The etch step (*N)3SiF + HCl(g) → (*N)2SiClF + *NH (HCl breaking the Si-N back bond) on amorphous Si3N4 functionalized with NH2 (4.3/nm²) and NH (4.3/nm²) (reacting Si: initial d(Si-F) = 1.61 Å, d(Si-N) = 1.74, 1.74, 1.75 Å, 1.74 Å bond broken, 1.16 nm² supercell) was studied in r²SCAN+rVV10 (remark: one patch of a glass that a learned potential made; one site of one small amorphous model; the saddle covers only a later part of the step; the surface is metastable, as it has a lower form), where its calculated thin-slab band gap including surface states at the transition state equals 3.43 eV.
The etch step (*Si)Si(OH)3 + H2O(g) → *SiH + Si(OH)4(g) (H2O breaking the last Si-Si back bond; once the site has reacted with 2 H2O) on H-terminated Si(111) (one H per surface Si atom) (periodic slab with a lateral area of 1.15 nm²) was studied in HSE06-D3(BJ)//r²SCAN+rVV10 (remark: its k-points omit Γ, so the gap may be too wide; may include the relief of strain in an etched pit), where its calculated thin-slab E_gap incl. surface states after reaction and desorption of any volatile product equals 1.93 eV, its highest occupied energy level of the slab relative to vacuum after the reaction step and removal of any gaseous product equals -5.30 eV and its slab LUMO energy vs. vacuum after reaction, with any gas-phase product removed equals -3.38 eV.
Within r²SCAN+rVV10, the etch step (*O)Si(CH3)3 + HF(g) + NH3(g) → *OH + NH3(g) + SiF(CH3)3(g) (HF breaking the last Si-O back bond, with NH3 as the proton's relay) on α-cristobalite SiO2(101) with 4.9 single silanols per nm² (1.63 nm² cell) (remark: other bonds change too) is found to have a calculated thin-slab E_gap incl. surface states after reaction and desorption of any volatile product of 6.55 eV.